[PBEsol (partly with r²SCAN force constants) + T-matrix and Boltzmann transport] 4H-silicon carbide (P63mc), Cu_C center, neutral defects on carbon k sites in 4H, 3 unpaired spins each, orientationally averaged (remark: the same calculation in r2SCAN missed its lab check; leaves out scattering by the defect's spin or reorientation; from a small supercell, whose images affect the defect strongly): κ_lat(300 K) at a defect concentration of 1×10¹⁷ cm⁻³ = 420 W/(m·K), κ_lat(300 K) at a defect concentration of 1×10¹⁸ cm⁻³ = 390 W/(m·K), κph (T = 300 K, n_def = 1 × 10¹⁹ cm⁻³) = 303 W/(m·K), kph (300 K, defect conc. 1e20 cm⁻³) = 157 W/(m·K)